Simulation summary

## Ca2 O7 Ru2 (I4$_1$/amd, No. 141), point defect Ga$_\text{Ca}$, 1 in every 8 substituted
PBEsol results
ΔE$_{sub}$: 1.48 eV

## Ge1 S15 Ta8 (R3m, No. 160)
rVV10 results
DOS within ~0.4 eV of E$_F$: 0.543 states/eV per atom

## Cd1 Cu2 Ge1 Se2 Te2 (C2, No. 5), point defect Si$_\text{Ge}$, 1 in every 4 substituted
HSE06 results
calculated widest band gap in the vicinity of the Fermi level: 0.873 eV
calculated E$_{gap}$ (HOMO-LUMO): 0.873 eV

## K2 Nb1 O6 Sn1 (Fm-3m, No. 225)
optB86b-vdW results
DOS within ~0.4 eV of E$_F$: 0.512 states/eV per atom

## La1 Pd2 Sc1(1 1 0) (P4/mmm, No. 123), 11.9 Å thick layer
HSE06 results
calculated E$_{gap}$: 0.00 eV

## Cr1 Mg5 O18 Si6 (Ima2, No. 46), far configuration
PBEsol results
total magnetic moment per cell: 8 μ_B
highest spin magnetic moment among all atomic sites: 3.203 μ_B
pair interaction energy (negative = attractive): -0.024 eV

## VNi (P4/nmm)
r2SCAN results
DOS within ~0.2 eV of E$_F$: 0.767 states/eV per atom
mean Fermi velocity ⟨v$_F$⟩: 3.074 10⁵ m/s

## Ir1 Ti1 Zn2(1 0 0) (P2$_1$/m, No. 11), 9.9 Å thick layer
SCAN+rVV10 results
DOS within ~0.2 eV of E$_F$: 0.571 states/eV per atom